H_ad on acac/Ir(211) with an acac areal density of 2.2 nm⁻² (1.82 nm² cell, acac: acetylacetonate) was studied in rev-vdW-DF2, where its net Bader charge of the adsorbate equals -0.11 e, its adsorbate-induced work function change equals 0.00 eV and its largest harmonic frequency of the adsorbed species equals 1443 cm-1.

Within rev-vdW-DF2, NO on acac-precovered Mo(110) (2.3 acac/nm²) (1.75 nm² cell, acac: acetylacetonate) (remark: the layer has a lower arrangement that the search missed) is found to have a net Bader charge of the adsorbate of -1.42 e, an adsorbate-induced work function change of 0.05 eV and a largest harmonic frequency of the adsorbed species of 720 cm-1.

CH2 adsorbed on CH3-precovered Ru(0001) with 5.9 CH3 per nm² (1.02 nm² cell) was studied in rev-vdW-DF2, where its net Bader charge of the adsorbate equals -0.47 e, its adsorbate-induced work function change equals 0.04 eV and its largest harmonic frequency of the adsorbed species equals 2902 cm-1.

Within rev-vdW-DF2, CH3 adsorbed on Si-terminated MnP-type RhSi(011) (axes b < a < c) precovered with 4.4 PF3 per nm² (1.58 nm² cell) is found to have a net Bader charge of the adsorbate of -0.58 e, an adsorbate-induced work function change of -0.04 eV and a largest harmonic frequency of the adsorbed species of 3078 cm-1.